DFT results

Ta3W (P4/mmm) by r²SCAN (remark: without LO-TO splitting) => top optical phonon 187 cm-1
2H-GaAs, -1.5% equibiaxial strain in (11-20), other strain components zero by PET-OMAD-S (machine-learned potential) => energy relative to the unstrained cell 4.965 meV/atom, mean in-plane stress, positive in tension -2.432 GPa